Simulation summary

## Sr2CuPtO6 (P2_1/c)
r²SCAN+U results
mean Bader charge on strontium atoms: 1.64 e
mean Bader charge on copper atoms: 1.31 e
mean Bader charge on platinum atoms: 1.88 e
mean Bader charge on oxygen atoms: -1.08 e

## Y5PTe4 (I4/mmm)
r²SCAN+rVV10 results
mean Bader charge on yttrium atoms: 1.64 e
mean Bader charge on phosphorus atoms: -2.11 e
mean Bader charge on tellurium atoms: -1.53 e

## Ti2Pt2AlSb (I-42d)
r2SCAN meta-GGA results
mean Bader charge on titanium atoms: 1.54 e
mean Bader charge on platinum atoms: -2.49 e
mean Bader charge on aluminum atoms: 1.85 e
mean Bader charge on antimony atoms: 0.05 e

## TiPd2In2 (Pmmn)
r2SCAN meta-GGA results
mean Bader charge on titanium atoms: 1.46 e
mean Bader charge on palladium atoms: -1.08 e
mean Bader charge on indium atoms: 0.35 e